DFT results

Q: What does r2SCAN give for PtPdSi2 in Pmn21 (+2.4% uniaxial strain along [100], other dimensions held)?
A: The density of states N(E) averaged over approximately E_F ± 0.2 eV is 0.216 states/eV per atom.